DFT results

With LDA, we obtain for Ca2RuAlO6 [Fm-3m] (remark: not the ground state) a net magnetization of 0.05 Bohr magnetons per atom. Calculations on double perovskite Ba2CdReO6 with GAM yield a N(E) within ~0.4 eV of EF of 0.393 states/eV per atom, a spin polarization ratio near the Fermi energy of 75.77 % and a maximum atom-resolved spin moment of 0.747 Bohr magnetons. Calculations on the (110) surface of RuPtNi3Al5 [P4mm] (8.4 Å film) with HSE06 yield a work function of 4.85 eV. Calculations on TiAlN [I-4m2] with HSEsol yield a N(E) within ~0.2 eV of EF of 0.423 states/eV per atom. With HSE06, we obtain for MnCo4(110) [I4/m] (7.7 Å slab) a work function of 4.35 eV. Calculations on Yb2Ni4SnPb [P4/mmm] with r2SCAN (remark: doubtful) yield an a-axis length of 6.557 angstrom and a c of 6.440 angstrom. With MACE-MPA-0 (machine-learned potential), we obtain for Sc8Cd3Ag [C2/m] a shear modulus (VRH average) of 27.20 GPa, a polycrystalline Young's modulus (Hill) of 69.49 GPa, a highest Γ-point phonon frequency of the simulation cell of 185.4 cm-1, a ΔH_mix relative to Sc2Cd (I4/mmm) and Sc2Ag (I4/mmm) of 7.223 meV atom⁻¹, a Voigt-Reuss-Hill Poisson ratio ν_VRH of 0.277 and a polycrystalline longitudinal elastic wave velocity vl of 4.288 km s⁻¹. Calculations on Br substituting for Se (site 1 of 6) in Cd2Zn2Se3Te [Cm] (1 in 12) with mBEEF (remark: doubtful: it includes the strain energy of another functional's geometry) yield a ΔE_sub of 1.09 eV. Calculations on a Hf(Ta) center in TiTaMoAl [P4mm] (on 1 of 8 sublattice sites) with PBEsol yield a N(E) within ~0.4 eV of EF of 0.575 states/eV per atom. Calculations on Fe5Co6Al(001) [Immm] (6.0 Å slab) with PBEsol+DMFT yield a highest long-lived on-site d-electron moment in the paramagnetic (PM) phase of 2.585 Bohr magnetons and a largest instantaneous d-electron local moment of 2.787 Bohr magnetons. With LDA, we obtain for ZrMnGe [I4/mmm] a net magnetization of 0.91 Bohr magnetons per atom. With r2SCAN, we obtain for a V(Hg)^0 center (next to 2 S and 2 Se) in Hg2Zn5S6Se [P1] (28-atom cell, μi = μi(pure element)) a defect formation enthalpy ΔHf of 2.14 eV.